First-principles data

According to DFT-PBE, lanthanum(III) oxide (P6/mmm) (started as P321) has a structural energy difference relative to the Ia$\bar{3}$ form of 233.4 meV/atom. At the DFT-r2SCAN level, Rh2O3(II)-type indium sesquioxide shows a structural energy difference relative to the Ia$\bar{3}$ form of 38.93 meV/atom.